Calculated properties

According to r²SCAN+rVV10 with HSE06 band edges, W(110) on top of HfO2(110) (polar orthorhombic hafnia structure) has an E_c − E_F at the interface of 2.30 eV.
At the r²SCAN+rVV10 with HSE06 band edges level, a Rb2S5(001) (P2_12_12_1)/SnO2(110) (P4_2/mnm) heterostructure shows a valence band offset E_v(Rb2S5) − E_v(SnO2) of 1.19 eV and a conduction band offset E_c(Rb2S5) − E_c(SnO2) of 1.10 eV.
According to r²SCAN+rVV10, a BeTe(110) (F-43m)/CdS(110) (F-43m) heterostructure has a valence band offset E_v(BeTe) − E_v(CdS) of 1.18 eV.
According to DFT (r2SCAN), Te_(Ge,Si) at the CoSi2(001)/Si0.5Ge0.5(001) interface (1.62 × 10¹⁴ atoms per square centimeter) (remark: a lone dopant may differ; an idealized interface; this method failed its lab check) has an n-type SBH modulation by the interfacial dopant, relative to the undoped contact of -0.09 eV.
At the r²SCAN+rVV10 level, the InF3(10-14) (R-3c)/Cs2TeBr6(100) (Fm-3m) interface shows a work of separation of 0.43 J/m2, a minimum distance across the interface d_min of 2.55 Å and an interfacial dipole energy of 2.56 eV.
At the r²SCAN+rVV10 level, monolayer SnSe2 on Mo(110) (remark: the sheet didn't stay whole) shows an unrelaxed W_sep of 6.199 J/m2, a monolayer–substrate separation of 1.948 Å, a WF of the contact of 4.681 eV and a shift of the vacuum level caused by the 2D overlayer of 0.831 eV.
According to DFT (r2SCAN), the Sb/CdS(000-1) contact has an interfacial energy of 0.47 J/m2.
At the DFT (r2SCAN) level, interstitial Cl at the C49-TiSi2(131)/Si(111) interface (0.65 × 10¹⁴ atoms per square centimeter) (remark: another sort of site lies lower; an idealized interface; this method failed its lab check) shows a dopant segregation energy (interface minus Si bulk) of -2.06 eV, an interface segregation energy relative to bulk C49-TiSi2 of -5.28 eV and an n-type SBH modulation by the interfacial dopant, relative to the undoped contact of -0.19 eV.